Formula; Space group; Case; Theory; N(E) within ~0.4 eV of EF [states/eV per atom]; Electron spin polarization in an energy window around EF [%]; Largest on-site spin moment [μB]
Cr5Al2CN2; R-3m, no. 166; spins ferromagnetic; HSE06; 0.208; -41.39; 2.489